First-principles data

A sheet of GeSe2 (P-3m1) (1 layer) was studied in PBE+D3(BJ), where its formation energy from the elements equals -0.06 eV/atom.

The (010) facet of S₃SeZn₄ (Cm) (film thickness 3.9 Å) was studied in r²SCAN+rVV10, where its E_vac − E_VBM equals 6.32 eV.